the barium zirconium titanium oxide Ba2ZrTiO6 (space group P4/mmm) (+1.6% uniaxial strain along [110]) was studied in r2SCAN, where its lattice parameter along the a axis equals 4.145 Å, its lattice parameter c equals 8.142 Å, its crystal density equals 6.052 g/cm^3, its average distance from each atom to its closest neighbor equals 2.187 Å, its shortest center-to-vertex distance in the O coordination polyhedron equals 1.938 Å and its longest O–X distance (X = first-shell neighbor) equals 2.133 Å.
Within PBE+U, the lutetium chromium iron oxide Lu2CrFeO6 (space group P21/c) is found to have a lattice parameter along the a axis of 5.217 Å, a b-axis lattice constant of 5.554 Å, a lattice parameter c of 9.229 Å and a lattice parameter β (conventional cell) of 124.4 °.
Within PBE, Hf4TiCN4 (space group R3m) is found to have a lattice parameter along the a axis of 3.192 Å, a lattice parameter c of 38.92 Å, a crystal density of 12.04 g/cm^3, an average distance from each atom to its closest neighbor of 2.235 Å, a shortest center-to-vertex distance in the Hf coordination polyhedron of 2.216 Å and a longest Hf–X distance (X = first-shell neighbor) of 2.318 Å.
Within PBEsol, Ta2WMo2 intermetallic (space group Fmmm) is found to have a lattice parameter along the a axis of 3.175 Å, a b-axis lattice constant of 4.566 Å, a lattice parameter c of 22.44 Å, a crystal density of 15.06 g/cm^3, an average distance from each atom to its closest neighbor of 2.714 Å and a shortest center-to-vertex distance in the W coordination polyhedron of 2.686 Å.
Within PBE+D3(BJ), GeSSe (space group P-3m1) (-0.75% biaxial strain in the (0001) plane) is found to have a lattice parameter along the a axis of 3.471 Å, a lattice parameter c of 11.80 Å, a crystal density of 4.955 g/cm^3, an average distance from each atom to its closest neighbor of 2.485 Å, a shortest center-to-vertex distance in the Se coordination polyhedron of 2.534 Å and a longest Se–X distance (X = first-shell neighbor) of 2.534 Å. In the lab, unstrained GeSSe (β) shows a density of 3.6 g/cm³ (after shock compression).
Within PBEsol, ScVZn2 intermetallic (space group P4/mmm) (spins ferromagnetic) is found to have a lattice parameter along the a axis of 3.222 Å, a lattice parameter c of 6.033 Å, a crystal density of 6.008 g/cm^3 and an average distance from each atom to its closest neighbor of 2.687 Å.
Within PBE+U, Rb2V2O3F2 (space group C2/m) is found to have a lattice parameter along the a axis of 12.25 Å, a b-axis lattice constant of 8.760 Å, a lattice parameter c of 6.774 Å and a lattice parameter β (conventional cell) of 92.20 °.
the yttrium indium nitride YInN2 (space group R-3m) was studied in PBE, where its lattice parameter along the a axis equals 3.443 Å, its lattice parameter c equals 16.18 Å, its crystal density equals 6.949 g/cm^3 and its average distance from each atom to its closest neighbor equals 2.402 Å.